Computed values

DD-r2SCAN + one-dimensional multiphonon theory with HSE06 coupling run on zinc-blende GaAs in F-43m, O on As's site next to a vacancy of Ga, net spin 2 μB at charge 0 and 1 μB at charge -1 (remark: the carrier changes its orbital on the way; from an extrapolated curve; near or past the s-wave limit, so it only shows fast capture; such values missed their lab check badly, and real capture can be far faster) finished: hole trapping cross-section at 300 K, direct multiphonon mechanism, trap charge -1 before capture = 3.1e-13 cm²
r2SCAN + one-dimensional multiphonon theory with HSE06 coupling run on monoclinic hafnium(IV) oxide in P2_1/c, Ni interstitial, net spin 1 μB at charge -1 and 0 μB at charge -2 (remark: one charge is never the lowest (negative U); one vibration describes it poorly; such values missed their lab check badly, and real capture can be far faster) finished: direct MPE electron capture cross section at 300 K (initial charge -1) = 4.1e-20 cm²